Calculated properties

[ωB97M(2)//PBE0-D3(BJ)] gas-phase reaction Zr(NH2)(OMe)3 → Zr(NH2)(OMe)2 + OMe (remark: not checked against measurements): bond dissociation enthalpy at 298 K = 467.6 kJ/mol
[r2SCAN+rVV10] hydroxylated monoclinic HfO2(-111), with 2.3 terminal OH and 2.3 bridging OH per nm², loss peak (mostly the O-H stretch of OH bonded to Hf) in the infrared difference spectrum (after less before, reacting groups only, field normal to the surface, 20 cm-1 line width) of the step OH* + aniline → NHPh* + H2O, 1.3 nm² cell (remark: not checked against measurements; the product may have lower forms): infrared intensity lost (per cell, as that of one line of the same height) = 13 km/mol
[PBEsol] wurtzite ZnS with Mg on 8.33% of the cation sites, stress-free, one quasi-random Zn44Mg4S48 cell (remark: not checked against measurements): static permittivity perpendicular to c (at fixed strain) = 8.50, static permittivity along c (at fixed strain) = 9.04, optical permittivity perpendicular to c = 5.81, optical permittivity along c = 5.93
[rev-vdW-DF2 with spin-orbit coupling] few-layer WS2 (N = 5, stacking order AbA BcB AbA BcB AbA), sites lettered from the bottom, anions in capitals (remark: not checked against measurements): mean electrostatic potential at layer 2's atoms minus layer 1's (from the bottom) = -50.7 mV, mean electrostatic potential at layer 3's atoms minus layer 2's (from the bottom) = 59.3 mV, mean electrostatic potential at layer 4's atoms minus layer 3's (from the bottom) = -59.3 mV, mean electrostatic potential at layer 5's atoms minus layer 4's (from the bottom) = 50.7 mV